crystal & theory & remark & d_min(adatom–P) at the lowest-energy adsorption site [angstrom] & adatom height at the lowest-energy site, relative to the outermost atom of the clean surface [angstrom] & net atomic charge from Bader analysis at the most stable site [e] & Hirshfeld spin moment (absolute value) of the adsorbed atom at its global-minimum adsorption site [μ_B] \\
\hline
isolated N adatom on the bare InP(110) surface & r²SCAN+rVV10 & the adatom is metastable, as it's lower once it enters or rearranges the surface & 1.61 & 0.55 & -1.57 & 0.43 \\